Computed values

Calculations on the lanthanum adatom on the lanthanum-terminated (331) face of C15-phase Al2La (lowest-energy termination, no surface reconstruction) with RPBE + transition-state theory with r2SCAN vibrations (remark: the same calculation in r2SCAN missed its lab check on pure metals' adatoms; its lowest form is La on Al's site plus Al adatom; uses lower magnetic states in which it wasn't relaxed; this ideal face wouldn't be stable in equilibrium) yield a log10 of the defect's own diffusion coefficient in cm²/s at 300 °C (along [-110]) of -9.4.
With PBEsol + transition-state theory with r2SCAN vibrations, we obtain for Al_Ru–V_Ru defect complex in Ru2Al3 intermetallic (I4/mmm) (remark: the same calculation in r2SCAN missed its lab check on diffusion in compounds; uses lower magnetic states in which it wasn't relaxed) a log10 of the defect's own diffusion coefficient in cm²/s at 300 °C (along c) of -27.8.
With PBEsol + transition-state theory with r2SCAN vibrations, we obtain for Si_Sc–V_Sc defect complex in scandium silicide ScSi (Cmcm) (remark: the same calculation in r2SCAN missed its lab check on diffusion in compounds; its lowest form is 2 × Sc vacancy plus Si interstitial; a lower path may exist) a log10 of the defect's own diffusion coefficient in cm²/s at 300 °C (along b) of -19.2.
With r2SCAN + transition-state theory with r2SCAN vibrations, we obtain for the Al vacancy on Al-terminated L12 Al3Sc(210) (ideal cut, lowest-energy termination) (remark: this method missed its lab check on pure metals' adatoms; its lowest form is 2 × Al vacancy plus Al adatom; a lower path may exist; a lower form of the defect may exist; uses lower magnetic states in which it wasn't relaxed; this ideal face wouldn't be stable in equilibrium) a log10 of the defect's own diffusion coefficient in cm²/s at 300 °C (across [001]) of -13.8.
Calculations on paired Zr and Al vacancies in Zr4Al3 intermetallic (P6/mmm) with RPBE + transition-state theory with r2SCAN vibrations (remark: the same calculation in r2SCAN missed its lab check on diffusion in compounds; a lower path may exist) yield a log10 of the defect's own diffusion coefficient in cm²/s at 300 °C (along c) of -20.3.
Calculations on the Ti adatom on Si/Ti-terminated FeB-type TiSi(010) (ideal cut) with RPBE + transition-state theory with r2SCAN vibrations (remark: the same calculation in r2SCAN missed its lab check on pure metals' adatoms; its lowest form is Ti on Si's site plus Si adatom; may not be converged with the cell's size; uses lower magnetic states in which it wasn't relaxed; this ideal face wouldn't be stable in equilibrium) yield a log10 of the defect's own diffusion coefficient in cm²/s at 300 °C (along [001]) of -16.0, a log10 of the surface mass-transport diffusivity δD in cm³/s at 100 °C (along [001], stoichiometric crystal) of -45.0, a log10 of the surface mass-transport diffusivity δD in cm³/s at 300 °C (along [001], stoichiometric crystal) of -32.1 and a log10 of the surface mass-transport diffusivity δD in cm³/s at 400 °C (along [001], stoichiometric crystal) of -28.5.
With RPBE + transition-state theory with r2SCAN vibrations, we obtain for Ru_{i} in ruthenium silicide Ru2Si (Pnma) (remark: the same calculation in r2SCAN missed its lab check on diffusion in compounds; its lowest form is Ru on Si's site plus Si interstitial; a lower path may exist) a log10 of the defect's own diffusion coefficient in cm²/s at 300 °C (along a) of -11.6.
Calculations on a single aluminum atom adsorbed on the Ca-terminated (311) facet of Al2Ca in the C15 phase (lowest-energy termination, no surface reconstruction) with r2SCAN + transition-state theory with r2SCAN vibrations (remark: this method missed its lab check on pure metals' adatoms; this ideal face wouldn't be stable in equilibrium) yield a log10 of the defect's own diffusion coefficient in cm²/s at 300 °C (along [0-11]) of -9.0.
Calculations on the Si vacancy on Si-terminated fluorite CoSi2(311) (lowest-energy termination, no surface reconstruction) with PBEsol + transition-state theory with r2SCAN vibrations (remark: the same calculation in r2SCAN missed its lab check on pure metals' adatoms; the vibrations may not be converged with the k-points; a lower path may exist; this ideal face wouldn't be stable in equilibrium) yield a log10 of the defect's own diffusion coefficient in cm²/s at 300 °C (across [0-11]) of -12.7, a log10 of the surface mass-transport diffusivity δD in cm³/s at 100 °C (across [0-11], stoichiometric crystal) of -33.2, a log10 of the surface mass-transport diffusivity δD in cm³/s at 300 °C (across [0-11], stoichiometric crystal) of -25.1 and a log10 of the surface mass-transport diffusivity δD in cm³/s at 400 °C (across [0-11], stoichiometric crystal) of -22.8.
With r2SCAN + transition-state theory with r2SCAN vibrations, we obtain for the Al adatom on Al-terminated D023 Al3Zr(001) (lowest-energy termination, no surface reconstruction) (remark: this method missed its lab check on pure metals' adatoms; this ideal face wouldn't be stable in equilibrium) a log10 of the defect's own diffusion coefficient in cm²/s at 300 °C of -7.0.
With PBEsol + transition-state theory with r2SCAN vibrations, we obtain for a single silicon atom adsorbed on the Ca/Si-terminated (001) face of CaSi in the CrB structure (ideal truncation of the bulk crystal) (remark: the same calculation in r2SCAN missed its lab check on pure metals' adatoms; this ideal face wouldn't be stable in equilibrium) a log10 of the defect's own diffusion coefficient in cm²/s at 300 °C (along [100]) of -13.5.
Calculations on the Al vacancy on Al/Au-terminated fluorite AuAl2(110) (ideal truncation of the bulk crystal) with PBEsol + transition-state theory with r2SCAN vibrations (remark: the same calculation in r2SCAN missed its lab check on pure metals' adatoms; this ideal face wouldn't be stable in equilibrium) yield a log10 of the defect's own diffusion coefficient in cm²/s at 300 °C (across [-110]) of -6.3, a log10 of the surface mass-transport diffusivity δD in cm³/s at 100 °C (across [-110], stoichiometric crystal) of -27.2, a log10 of the surface mass-transport diffusivity δD in cm³/s at 300 °C (across [-110], stoichiometric crystal) of -21.3 and a log10 of the surface mass-transport diffusivity δD in cm³/s at 400 °C (across [-110], stoichiometric crystal) of -19.6.
Calculations on paired Al and Re vacancies in Al6Re intermetallic (Cmcm) with r2SCAN + transition-state theory with r2SCAN vibrations (remark: this method missed its lab check on diffusion in compounds; a lower path may exist; may depend on the cell's size; uses lower magnetic states in which it wasn't relaxed) yield a log10 of the defect's own diffusion coefficient in cm²/s at 300 °C (along a) of -32.2.
With RPBE + transition-state theory with r2SCAN vibrations, we obtain for the Ir vacancy on fcc Ir(331) (ideal cut) (remark: the same calculation in r2SCAN missed its lab check on pure metals' adatoms) a log10 of the defect's own diffusion coefficient in cm²/s at 300 °C (along [-110]) of -17.3, a log10 of the surface mass-transport diffusivity δD in cm³/s at 100 °C (along [-110]) of -43.1, a log10 of the surface mass-transport diffusivity δD in cm³/s at 300 °C (along [-110]) of -31.4 and a log10 of the surface mass-transport diffusivity δD in cm³/s at 400 °C (along [-110]) of -28.1.
Calculations on a single Si vacancy at the Si-terminated ZrSi(010) surface (CrB type) (lowest-energy termination, no surface reconstruction) with RPBE + transition-state theory with r2SCAN vibrations (remark: the same calculation in r2SCAN missed its lab check on pure metals' adatoms) yield a log10 of the defect's own diffusion coefficient in cm²/s at 300 °C (across [001]) of -20.1, a log10 of the surface mass-transport diffusivity δD in cm³/s at 100 °C (across [001], stoichiometric crystal) of -57.2, a log10 of the surface mass-transport diffusivity δD in cm³/s at 300 °C (across [001], stoichiometric crystal) of -40.6 and a log10 of the surface mass-transport diffusivity δD in cm³/s at 400 °C (across [001], stoichiometric crystal) of -36.0.
With PBEsol + transition-state theory with r2SCAN vibrations, we obtain for Ni_{i} in nickel silicide Ni2Si (Pnma) (remark: the same calculation in r2SCAN missed its lab check on diffusion in compounds) a log10 of the defect's own diffusion coefficient in cm²/s at 300 °C (along b) of -5.4.